Q: What does RPBE on rescaled r2SCAN geometries give for F trapped at a vacancy of Pt in platinum dialuminide [Fm-3m, no. 225] (F next to 2 Al) (remark: not checked against measurements; a lower, broken-up form of the interstitial isn't counted)?
A: The interstitial F–vacancy binding energy without zero-point correction (positive = attractive) is 2.21 eV and the zero-point-corrected vacancy binding energy E_bind of interstitial F (ZPE from r2SCAN, positive when binding is favorable) is 2.22 eV.